{"compound": "NaCaBi", "space_group": "P6_3/mmc, No. 194", "system": "temperature: 300, doping: 20", "method": "scattering in proportion to the density of states in r2SCAN with spin-orbit coupling", "Seebeck coefficient α with DOS-proportional scattering at an n-type carrier density of 10²⁰ cm⁻³ and 300 K [μV/K]": 13, "Seebeck coefficient α at 300 K for 10²⁰ cm⁻³ hole doping with relaxation time τ ∝ 1/DOS [μV/K]": 15}
{"compound": "Sb2SeCl", "space_group": "R-3m, No. 166", "system": "temperature: 300, doping: 20", "method": "scattering in proportion to the density of states in r2SCAN with spin-orbit coupling", "Seebeck coefficient α with DOS-proportional scattering at an n-type carrier density of 10²⁰ cm⁻³ and 300 K [μV/K]": -53, "Seebeck coefficient α at 300 K for 10²⁰ cm⁻³ hole doping with relaxation time τ ∝ 1/DOS [μV/K]": 19}
{"compound": "Li2TbTl", "space_group": "Fm-3m, No. 225", "system": "temperature: 300, doping: 20", "method": "scattering in proportion to the density of states in PBEsol with spin-orbit coupling", "Seebeck coefficient α with DOS-proportional scattering at an n-type carrier density of 10²⁰ cm⁻³ and 300 K [μV/K]": 3, "Seebeck coefficient α at 300 K for 10²⁰ cm⁻³ hole doping with relaxation time τ ∝ 1/DOS [μV/K]": 14}
{"compound": "tiemannite (mercury(II) selenide)", "system": "temperature: 300, doping: 20", "method": "scattering in proportion to the density of states in r2SCAN with spin-orbit coupling", "Seebeck coefficient α with DOS-proportional scattering at an n-type carrier density of 10²⁰ cm⁻³ and 300 K [μV/K]": -3, "Seebeck coefficient α at 300 K for 10²⁰ cm⁻³ hole doping with relaxation time τ ∝ 1/DOS [μV/K]": 26}
{"compound": "Li2BaMg2Si2", "space_group": "R-3m, No. 166", "system": "temperature: 300, doping: 20", "method": "scattering in proportion to the density of states in r2SCAN with spin-orbit coupling", "Seebeck coefficient α with DOS-proportional scattering at an n-type carrier density of 10²⁰ cm⁻³ and 300 K [μV/K]": -47, "Seebeck coefficient α at 300 K for 10²⁰ cm⁻³ hole doping with relaxation time τ ∝ 1/DOS [μV/K]": 30}